AlGaMn4N2 (space group P-6m2) by PBEsol → heat of formation -0.41 eV atom⁻¹
IrTl2Br5 (space group P4/mmm) by WC (remark: doubtful: it includes the strain energy of another functional's geometry) → heat of formation -0.57 eV atom⁻¹
Zr3Hf3Ge2Si (space group P-62m) by PET-OMat-S (machine-learned potential) → heat of formation -0.63 eV atom⁻¹
YZnGa (space group Imm2) by LDA (remark: doubtful: it includes the strain energy of another functional's geometry) → heat of formation -0.60 eV atom⁻¹